{"compound": "Ga1 H6 Na1 Sr1", "space_group": "P-31c, #163", "method": "r²SCAN+rVV10", "ΔE_f [eV per atom]": -0.2}
{"compound": "I6 K2 Mg1 Sr1", "space_group": "Cmc21, #36", "method": "HSE06", "computed lowest direct bandgap [eV]": 4.54}
{"compound": "otavite (CdCO3)", "space_group": "R-3c", "method": "r2SCAN", "net spin moment [μB/atom]": 0.0}
{"compound": "In1 S4 Sn2 Tl1", "space_group": "C2/m, #12", "method": "r²SCAN+rVV10", "D_calc [g/cm³]": 5.84, "energy relative to competing phases [meV/atom]": 10, "cohesive energy of the solid [eV per atom]": 3.64}
{"compound": "ordered Ga0.5Al1.5O3", "space_group": "R3, #146", "method": "r2SCAN", "D_calc [g/cm³]": 4.67, "energy relative to competing phases [meV/atom]": 10, "cohesive energy of the solid [eV per atom]": 6.06}
{"compound": "F3 Li1 Mg1", "space_group": "R3c, #161", "method": "r2SCAN", "ΔE_f [eV per atom]": -3.6}
{"compound": "boron phosphide", "space_group": "R3m, #160", "method": "HSE06", "computed band gap E_g [eV]": 2.0, "experiment": "BP (adamantine, F-43m): band gap 2.0 eV (300 K)"}
{"compound": "F2 Na2 O5 Ta2", "space_group": "I41md, #109", "method": "at 0 K, r²SCAN", "maximum r_ij^S [pm/V]": 25.69, "clamped Pockels figure of merit n³r maximised over direction [pm/V]": 195.0, "largest clamped electro-optic figure of merit n³r/ε with ε along the field [pm/V]": 4.98}
{"compound": "Cd1 S2 Sr1", "space_group": "Pnma, #62", "method": "r2SCAN", "net spin moment [μB/atom]": 0.0}
{"compound": "Cu1 Na1 S3 Zr1", "space_group": "Cmcm, #63", "method": "r2SCAN", "DOS effective mass of electrons m_de [m₀]": 1.64, "minimum directional electron effective mass [m₀]": 0.31, "largest principal value of the conduction-band effective mass tensor [m₀]": 6.07, "vertical energy gap from the conduction band edge to the next band up [eV]": 0.13, "density of states effective mass of holes m_dh [m₀]": 1.69, "lowest hole effective mass in any crystal direction [m₀]": 0.30}
{"compound": "As1 Li1 Si1 Zr1", "space_group": "P4/nmm, #129", "method": "anisotropic Eliashberg theory in PBEsol", "superconducting transition temperature from anisotropic Eliashberg theory [K]": 0.0}
{"compound": "Cs1 Nb1 O1 S2", "space_group": "P4mm, #99", "method": "PBE", "volume [Å^3/atom]": 26}
{"compound": "indium antimonate", "space_group": "Cmmm, #65", "method": "r²SCAN, averaged at 300 K", "mean hole effective mass m_h* [m₀]": 1.72}
{"compound": "Br1 Cs4 N9", "space_group": "P4/mbm, #127", "method": "r2SCAN", "ΔE_f [eV per atom]": -0.5}
{"compound": "Sc2Ta4O2Se11", "space_group": "C2/m", "method": "r²SCAN+rVV10", "D_calc [g/cm³]": 6.40, "energy relative to competing phases [meV/atom]": 124, "cohesive energy of the solid [eV per atom]": 5.43}
{"compound": "As1 Cs2 F3 Zr1", "space_group": "P3m1, #156", "method": "r2SCAN", "ΔE_f [eV per atom]": -2.5}
{"compound": "lead fluoroberyllate", "space_group": "I41/a, #88", "method": "r2SCAN", "r2SCAN high-frequency relative permittivity": 2.72}
{"compound": "F6 K1 O5 Ta3", "space_group": "P-6, #174", "method": "r2SCAN", "clamped-ion dielectric permittivity ε(∞)": 2.78, "lowest optical phonon frequency ω_opt(Γ) [cm-1]": 31, "top of the phonon spectrum at Γ with the LO–TO correction applied [cm-1]": 941, "average polar-mode frequency ⟨ω⟩ [cm-1]": 86}
{"compound": "iodyl fluoride", "space_group": "P212121, #19", "method": "r²SCAN+rVV10", "ΔE_f [eV per atom]": -0.7}
{"compound": "Cu1 In1 Mg1", "space_group": "Pnma, #62", "method": "LDA", "ΔE_f [eV per atom]": -0.1}
{"compound": "Mg2PdP", "space_group": "Fm-3m", "method": "r2SCAN", "net spin moment [μB/atom]": 0.0}
{"compound": "ZrF4", "space_group": "C2/c", "method": "r2SCAN", "clamped-ion dielectric permittivity ε(∞)": 2.71, "lowest optical phonon frequency ω_opt(Γ) [cm-1]": 86, "top of the phonon spectrum at Γ with the LO–TO correction applied [cm-1]": 690, "average polar-mode frequency ⟨ω⟩ [cm-1]": 215}
{"compound": "Ag1 Lu1 Pt1 Y1", "space_group": "F-43m, #216", "method": "r2SCAN", "D_calc [g/cm³]": 10.97, "energy relative to competing phases [meV/atom]": 35, "cohesive energy of the solid [eV per atom]": 5.08, "electronic DOS g(E_F) [per eV per atom]": 0.57}
{"compound": "Ag1 Li1 O2", "space_group": "Pnma, #62", "method": "r²SCAN+rVV10", "ΔE_f [eV per atom]": -0.8}